DFT results

[r²SCAN] InGaZnO4 in the amorphous phase, In atom (neighbours O at 2.05, 2.14, 2.15 and 2.44 Å; H at 1.81 Å; nearest metal Zn at 3.11 Å; 1.81 Å from the defect) at an O vacancy holding one H (charge 0; as H on metal; the missing O was bonded to 2 In and 1 Zn; nearest metals In at 1.9 Å, In at 2.2 Å, Zn at 2.4 Å, Ga at 3.4 Å and Ga at 3.6 Å) (remark: not checked against measurements; a learned potential made the glass; it may ionize in a larger cell; this method's Ga and In couplings were 30 to 70% too small in two measured radicals; the isotropic part lacks core polarization; this form is never the stable one in HSE06): isotropic hyperfine interaction with the indium-115 nucleus = 1332 MHz, principal value of A(¹¹⁵In) with the smallest magnitude = 1296 MHz, intermediate-magnitude principal value of the ¹¹⁵In hyperfine tensor = 1297 MHz, largest-magnitude eigenvalue of the In-115 hyperfine matrix = 1403 MHz
[HSE06 on r2SCAN geometries] amorphous indium-zinc oxide (1:2 In:Zn), In atom (neighbours O at 2.08, 2.12, 2.14, 2.17 and 2.18 Å; nearest metal Zn at 3.05 Å; 5.16 Å from the defect) at an O vacancy (charge +1; the missing O was bonded to 3 Zn; nearest metals Zn at 1.7 Å, Zn at 1.8 Å, Zn at 2.1 Å, Zn at 2.9 Å and Zn at 3.2 Å) (remark: not checked against measurements; a learned potential made the glass; it may ionize in a larger cell; this method's Ga and In couplings were 30 to 70% too small in two measured radicals; the isotropic part lacks core polarization; this form is never the stable one in HSE06): isotropic hyperfine interaction with the indium-115 nucleus = 92.0 MHz, principal value of A(¹¹⁵In) with the smallest magnitude = 88.0 MHz, intermediate-magnitude principal value of the ¹¹⁵In hyperfine tensor = 88.0 MHz, largest-magnitude eigenvalue of the In-115 hyperfine matrix = 100 MHz
[LAK on r2SCAN geometries] amorphous In-Ga-Zn oxide (In:Ga:Zn = 2:1:1), In atom (neighbours O at 2.11, 2.16, 2.21, 2.24, 2.27 and 2.30 Å; nearest metal Zn at 3.17 Å; 4.74 Å from the defect) at an O vacancy holding one H (charge 0; as H on metal; the missing O was bonded to 3 In and 1 Zn; nearest metals In at 1.8 Å, Zn at 2.1 Å, In at 2.2 Å, In at 2.4 Å and Ga at 3.3 Å) (remark: not checked against measurements; a learned potential made the glass; it may ionize in a larger cell; the isotropic part lacks core polarization; this form is never the stable one in HSE06): isotropic hyperfine interaction with the indium-115 nucleus = 26.2 MHz, principal value of A(¹¹⁵In) with the smallest magnitude = 25.6 MHz, intermediate-magnitude principal value of the ¹¹⁵In hyperfine tensor = 25.8 MHz, largest-magnitude eigenvalue of the In-115 hyperfine matrix = 27.2 MHz
[r²SCAN] a-In–Ga–Zn–O with cation ratio In:Ga:Zn = 1:1:2, In atom (neighbours O at 2.08, 2.09, 2.14, 2.22 and 2.23 Å; nearest metal Zn at 3.04 Å; 4.62 Å from the defect) at an O vacancy holding two H (charge +1; as H2; the missing O was bonded to 2 In and 2 Zn; nearest metals In at 2.1 Å, Zn at 2.3 Å, In at 2.6 Å, Zn at 3.0 Å and Ga at 3.4 Å) (remark: not checked against measurements; a learned potential made the glass; it may ionize in a larger cell; this method's Ga and In couplings were 30 to 70% too small in two measured radicals; the isotropic part lacks core polarization; this form is never the stable one in HSE06): isotropic hyperfine interaction with the indium-115 nucleus = 116 MHz, principal value of A(¹¹⁵In) with the smallest magnitude = 115 MHz, intermediate-magnitude principal value of the ¹¹⁵In hyperfine tensor = 116 MHz, largest-magnitude eigenvalue of the In-115 hyperfine matrix = 117 MHz